titanium selenide TiSe2 [R-3m, rhombohedral], two-dimensional (2D) nanosheet, layer count 2 | DFT (LDA) (remark: doubtful) | workfunction: 5.61 eV
Ba-Zn-In-Sn compound BaZn2InSn [P4/nmm, tetragonal], (100) surface plane, d_slab = 4.6 Å | hybrid DFT (HSE06) | workfunction: 3.43 eV
Sc-Zr-In compound Sc2ZrIn [I-4m2, tetragonal], (100) surface plane, d_slab = 8.7 Å | SCAN+rVV10 | workfunction: 3.61 eV
manganese nickel germanide MnNi4Ge, (100) surface slab, approximately 11 Å thick, indexed in the ordered unit cell, with Pd on the outermost Ni sites | DFT (r2SCAN) | workfunction: 4.49 eV
scandium aluminum germanide ScAlGe, (100) surface slab, approximately 8 Å thick, indexed in the ordered unit cell, with Ga on the outermost Al sites | DFT (r2SCAN) | workfunction: 3.15 eV
BaRh2Si2 [P21/c], (010) surface, 10.0 Å film | DFT (PBEsol) | workfunction: 3.51 eV
yttrium zinc germanide Y2Zn6Ge3 [P-62m, hexagonal], (10-10) surface plane, d_slab = 12.9 Å | DFT (r2SCAN) | workfunction: 3.82 eV
YScInAl [F-43m], (110) surface, 7.5 Å film | rev-vdW-DF2 | workfunction: 4.09 eV
Pd-Cu-In compound Pd2CuIn [P3m1, trigonal], (11-20) surface plane, d_slab = 8.7 Å | HISS | workfunction: 4.17 eV
FeCoGa [I4mm], (100) surface, 5.7 Å film | BEEF-vdW | workfunction: 4.59 eV
Zr-Mn-Rh compound Zr2MnRh, (110) surface slab, ~11 Å thick, outermost Mn replaced by Ni | DFT (PBEsol) | workfunction: 3.94 eV
Au-Cu-Zn compound AuCu2Zn [I-4m2, tetragonal], (100) surface plane, d_slab = 3.8 Å | r2SCAN+rVV10 | workfunction: 4.70 eV
Sc4Ag2ZnGa [R-3m], (11-20) surface, 11.8 Å film | DFT (LDA) | workfunction: 4.01 eV
Ru-Pt compound RuPt [P-6m2, hexagonal], (11-20) surface plane, d_slab = 5.5 Å | DFT (LDA) | workfunction: 5.26 eV
CeSbTe [P4/nmm], (100) surface, 8.6 Å film | DFT (r2SCAN) (remark: doubtful: the cell isn't fully relaxed) | workfunction: 4.23 eV
LaYGeSe (11-20) surface [R3m, rhombohedral], d_slab = 6.3 Å | hybrid DFT (HSE06) | workfunction: 3.41 eV
W-Cr compound W8Cr [I4/mmm, tetragonal], (110) surface plane, d_slab = 13.2 Å | DFT (PBEsol) | workfunction: 4.93 eV
Zr-Ag compound Zr2Ag3 [P4/nmm, tetragonal], (100) surface plane, d_slab = 5.2 Å | hybrid DFT (HSE06) | workfunction: 3.67 eV
NbPtS2Se2 [Pm, monoclinic], two-dimensional (2D) nanosheet, layer count 3 | r2SCAN+D3(BJ)+SOC (remark: doubtful) | workfunction: 5.15 eV
aluminum boride AlB2, (11-20) surface slab, ~8 Å thick, outermost Al replaced by Sc | DFT (PBEsol) | workfunction: 3.80 eV
Sr-La-Cu compound SrLa2Cu6 [P6/mmm, hexagonal], (10-10) surface plane, d_slab = 19.1 Å | HSEsol | workfunction: 3.28 eV
Sc-Hf-Zn compound ScHfZn2 [Fm-3m, cubic], (110) surface plane, d_slab = 9.3 Å | DFT (PBEsol) | workfunction: 4.07 eV
Ti2Pd2AlSb [I-42d], (110) surface, 8.5 Å film | DFT (r2SCAN) | workfunction: 4.12 eV
Mo-Cr compound MoCr [Pm-3m, cubic], (110) surface plane, d_slab = 8.4 Å | HSE12s | workfunction: 4.80 eV